Calculated properties

Pt(CH3)2(cod)/O2/CH3OH thermal ALD of Pt on Pt(111) (doses: 10 Pa for 2 s then 100 Pa for 10 s then 100 Pa for 10 s, with 5 s purges, cod: 1,5-cyclooctadiene) was studied in a mean-field microkinetic model on rev-vdW-DF2 (worse than guessing on published processes) (remark: this model missed its lab check; depends on steps whose barriers are unknown; the precursor already loosens a ligand as it lands; the model has no sink for the precursor's carbon, so any that stays limits growth; self-limited growth), where its net Pt growth per cycle at 300 °C equals 2.4 atoms/nm² and its net Pt growth per cycle at 400 °C equals 2.4 atoms/nm².